First-principles data

1. orthorhombic hafnia (Pca21), point defect Ta_Hf, charge -1, spin 1, about C1 symmetry, nucleus: Hf with 7 O at 2.05 to 2.26 Å, 3.51 Å from the atom with the most spin: HSE (remark: hardly checked against measurements for such a metal; the electron may be partly the host's own; the isotropic part lacks core polarization) principal component of A(¹⁷⁷Hf) with the smallest absolute value 5.23 MHz, ¹⁷⁷Hf HFC principal value A_ii (second largest in magnitude) 5.52 MHz, largest-magnitude principal value of the ¹⁷⁷Hf hyperfine tensor 6.04 MHz